Calculated properties

formula & space group & theory & calculated minimum direct energy gap [eV] & experiment \\
\hline
rock-salt strontium monosulfide & Fm-3m, cubic & hybrid DFT (HSE06) & 3.96 & smallest direct gap 4.83 eV (NaCl type, single crystal, 2 K, direct gap at X point) \\
potassium zinc phosphide (KZnP) & P6$_3$/mmc, hexagonal & hybrid DFT (HSE06) & 1.69 & - \\